Computed values

| Compound | Symmetry | Case | Theory | Cell volume per atom [Å3/atom] |
|---|---|---|---|---|
| orthorhombic Mn-Fe-Co compound MnFe₂Co₂ | Fmmm | -2% biaxial strain in the (001) plane | DFT (PBE) | 10.9 |
| WSnS4 | Imma | -2% biaxial strain in the (001) plane | DFT (PBEsol) | 21.7 |